DFT results

TiTaW2 (Cmm2), (010) surface, 6.9 Å film by DFT (PBE) => surface energy 2.67 J/m2
MoWS₃Se (R3m, #160), neutral antisite W on the Se sublattice, 24 atoms per supercell by DFT (PBEsol) => net spin moment of the cell 1.975 μB, largest spin moment on one atom 1.113 μB
Bi₂Sb₂SeTe₅, neutral antisite Te on the Sb sublattice (next to 6 Te) in a sheet, 20 atoms per supercell by DFT (r2SCAN) (remark: doubtful) => work function 4.81 eV
SnGeSb₄Te₈ (P2/m, #10), ultrathin sheet, 1L by DFT (r2SCAN) => ionization energy 4.82 eV